Calculated properties

[PET-OMAD-S (machine-learned potential)] Pb3S2Se (Immm): energy of formation = -0.5 eV per atom